Calculations on YTaCl8 (yttrium tantalum chloride) [P2] with PBE+D3(BJ) yield a formation energy from the elements of -1.8 eV atom⁻¹. Calculations on the (100) IrSbS surface [Pmn2_1] (3.8 Å film) with DFT-LDA yield a surface formation energy of 1.1 J m⁻². Calculations on Cd2Cl3Br [P3m1] with PBE+D3(BJ) yield a computed largest spacing between adjacent energy levels near the Fermi level of 2.883 eV and a computed energy separation between the highest filled and lowest empty states of 2.883 eV. Calculations on the (100) Ga2PSb surface [Pmn2_1] (4.1 Å film) with DFT (PBEsol) yield an electron affinity χ of 3.8 eV. Calculations on a neutral Cd interstitial in defect chalcopyrite CdAl2Se4 [I-4] (35-atom cell) with r2SCAN meta-GGA yield a maximum displacement of a host atom from its unrelaxed position of 0.318 Å. Calculations on bromine at the sulfur position (Br_S) (site 3 of 5) in Hg5CdS5Se [P3m1] (1 in 15) with DFT (PBEsol) yield a unit cell dimension a of 4.229 Å, a cell length c of 20.57 Å, a ⟨dNN⟩ (dopant site, 4-fold coordination) of 2.977 Å and a relative change in volume per atom of 2.181 %. Calculations on Pb4SnSeTe2S2 [Imm2] with PET-MAD-S 1.6 (machine-learned potential) yield a volume per atom of 30 Å^3/atom. Calculations on Ba2Te3 (barium telluride) [I4_1md] with DFT (PBE) yield a unit cell dimension a of 6.592 Å, a cell length c of 18.17 Å, a theoretical density of 5.530 g/cm^3, a mean NN distance of 3.186 Å and a separation of the closest pair of atoms of 2.821 Å.